DFT results

C substituting for N (site 2 of 5) in Zr3Ti5N8 (space group F222) (1 in 16) was studied in r2SCAN+rVV10, where its energy of substitution equals 1.7 eV.
Within rMS-RPBEl, Sb replacing Se (site 7 of 7) in ordered Sn₀.₇₅Ge₀.₂₅S₀.₂₅Se₁.₇₅ (space group P3m1) (substituted fraction x = 1/28) (remark: doubtful: it includes the strain energy of another functional's geometry) is found to have an energy of substitution of 1.6 eV.
Within DFT-PBEsol, Ga replacing Ge (site 3 of 5) in Ge₅S₃SnTe₃ (space group P1) (substituted fraction x = 1/10) is found to have an energy of substitution of -0.1 eV.
Br replacing B in hexagonal B₂Hf (substituted fraction x = 1/16) was studied in DFT-HSE06, where its energy of substitution equals 10.3 eV.
Within optB88-vdW, Sb replacing Sn in PtSe₄Sn (space group P3̄m1) (substituted fraction x = 1/4) is found to have an energy of substitution of 0.6 eV.
Pd substituting for Fe (4-fold site) in Fe5B2Si (space group Fmmm) (1 in 20) was studied in DFT-PBEsol, where its energy of substitution equals 1.4 eV.
Within PET-OMAD-S+D3(BJ) (machine-learned potential), Cl replacing Te in STeW (space group P6̄m2) (substituted fraction x = 1/8) is found to have an energy of substitution of -0.6 eV.
Hf replacing Y in a sheet of I₃Y (substituted fraction x = 1/8) was studied in DFT-PBEsol, where its energy of substitution equals 2.9 eV.
Au substituting for Sn (site 2 of 3) in MgSn5Te6 (space group C2/m) (1 in 15) was studied in DFT-PBEsol, where its energy of substitution equals 1.0 eV.
Co replacing Fe in Fe₂LiN₃Sr₂ (space group C2/c) (substituted fraction x = 1/8) was studied in PET-OMat-S (machine-learned potential), where its energy of substitution equals 0.2 eV.
V substituting for Ga in rock-salt GaN (space group Fm-3m) (1 in 16) was studied in DFT-r2SCAN (remark: doubtful: the run may have ended in a false, metastable or unconverged electronic or spin state), where its energy of substitution equals -1.2 eV.
Within DFT (LDA), Zr replacing Nb in Ba₃Nb₂O₉Sr (space group P3̄m1) (substituted fraction x = 1/4) (remark: doubtful: it includes the strain energy of another functional's geometry) is found to have an energy of substitution of 1.1 eV.
Within r2SCAN+D3(BJ), H substituting for O (site 1 of 3) in K2S2O5 (space group P21/m) (1 in 20) (remark: doubtful: it includes the strain energy of another functional's geometry) is found to have an energy of substitution of 3.7 eV.
Sr replacing Ca (next to 10 Ag and 8 Zn) in Ag₅Ca₂Zn₅ (space group Pmmm) (substituted fraction x = 1/4) was studied in DFT-PBEsol, where its energy of substitution equals 0.1 eV.
Sb replacing P in Mg₃O₁₄P₂Pb₃Te (space group P321) (substituted fraction x = 1/4) was studied in DFT-HSE06 (remark: doubtful: it includes the strain energy of another functional's geometry), where its energy of substitution equals 5.7 eV.
Sb replacing As in ordered BeSiP₁.₅As₀.₅ (space group C2) (substituted fraction x = 1/6) was studied in r2SCAN+D3(BJ), where its energy of substitution equals 1.1 eV.
Within DFT-HSE06, N replacing S in CrS₂Sn (space group P1̄) (substituted fraction x = 1/16) (remark: doubtful: it includes the strain energy of another functional's geometry) is found to have an energy of substitution of 6.0 eV.
Na replacing Ni in Cu3Au-type Ni₃Pt (substituted fraction x = 1/24) was studied in SevenNet-l3i5 (machine-learned potential), where its energy of substitution equals 1.2 eV.
In replacing Sn (site 5 of 5) in ordered Sn₀.₃₁₂₅Ge₀.₆₈₇₅ (space group Pm) (substituted fraction x = 1/10) was studied in DFT (LDA) (remark: doubtful: it includes the strain energy of another functional's geometry), where its energy of substitution equals 0.1 eV.
Ge replacing Si in BaO₈P₂Si (space group C2/m) (substituted fraction x = 1/4) was studied in vdW-DF2 (remark: doubtful: it includes the strain energy of another functional's geometry), where its energy of substitution equals 3.9 eV.
P replacing Te (3-fold site) in Bi₂GeTe₄ (space group R3̄m) (substituted fraction x = 1/16) was studied in r2SCAN+rVV10+SOC (remark: doubtful: it includes the strain energy of another functional's geometry), where its energy of substitution equals 1.1 eV.
In replacing Ga (9-fold site) in Ga₄Nb₅ (space group P6₃/mcm) (substituted fraction x = 1/16) was studied in DFT-r2SCAN, where its energy of substitution equals 1.0 eV.
H replacing O in 2H-CuO₂Y (substituted fraction x = 1/16) was studied in SevenNet-0 (machine-learned potential), where its energy of substitution equals 4.0 eV.
Co substituting for Ni in NbIrNiZn (space group I-4m2) (1 in 8) was studied in DFT-HSE06 (remark: doubtful: it includes the strain energy of another functional's geometry), where its energy of substitution equals 0.6 eV.